Computed values

Calculations on the (010) facet of Nb2WRuO8 in Cmmm (3.4 Å thick layer) with HSE06 (remark: doubtful: it includes the strain energy of another functional's geometry) yield a surface formation energy of 1.00 J/m2.